DFT results

hydroxylated α-cristobalite SiO2(101) (single silanols, 4.9 OH/nm²), band of the O-H stretch of weakly hydrogen-bonded OH bonded to Si (the lower in wavenumber of 2 such; 2 modes per cell) at the reacting site after the step O-H* + RuCpEt(CO)2 → O-Ru(C5H5)(CO)2* + C2H6, lateral cell size 1.6 nm² / rev-vdW-DF2 (remark: the product may have lower forms) / mean length of the stretching bonds 0.977 Å